Crystal, Space group, System, Method, Remark, Result, measured
tetragonal ordered Hf0.5Zr0.5O2, P4/mmm, -, LDA, without LO-TO splitting, highest zone-center phonon 700 cm⁻¹, -
tetragonal CrN, I4/mmm, -, PBEsol, -, largest spin moment on one atom 2.176 μB, "CrN (orthorhombic, Pnma): ordered moment = 2.4 μB (for Cr)"
trigonal CaTiMoO6, P312, -, LAK, -, electron effective mass 2.59 electron masses, -
monoclinic BiSbS3, C2, +3.6% (100) biaxial strain, PBE, -, longest distance from Bi to its first shell of neighbours 2.645 Å; strain normal to the (100) plane -2.078 %, -